Formula; Space group; System; Theory; Remark; Surface energy [J/m²]
W₂MoSi₆(001) slab; C222; 6.6 Å film; r2SCAN; doubtful: it includes the strain energy of another functional's geometry; 2.15
zinc-blende AlN(110) slab; -; 13.9 Å film; PBEsol; -; 2.44
MgCdSSe(112̄0) slab; P3m1; 4.2 Å film; PBEsol; -; 0.38
TiTaCo₂Si₂(100) slab; Pmn2₁; 7.3 Å film; PBE; doubtful: it includes the strain energy of another functional's geometry; 2.82
CoCu(001) slab; Pmmn; 15.0 Å film; MEAM (force field); -; 1.50
Ga₃SbAs₂(112̄0) slab; P3m1; 4.2 Å film; PBE; -; 0.37
HfZrC₂(101̄0) slab; R3̄m; 3.8 Å film; PBE; doubtful: it includes the strain energy of another functional's geometry; 2.77
NiIrGe; P4/nmm; (001) surface, 12.2 Å film; PET-OMat-S (machine-learned potential); -; 1.55
Al2GaAs3; P3m1; (11-20) surface, 6.0 Å film; PBEsol; -; 0.81
Ti2PdZn; P4mm; (110) surface, 9.0 Å film; PBEsol; doubtful: it includes the strain energy of another functional's geometry; 1.81
CuO; P42/mmc; (101) surface, 10.3 Å film; LDA; -; 0.96
K4IrO4; I4/m; (100) surface, 11.7 Å film; PBEsol; -; 0.54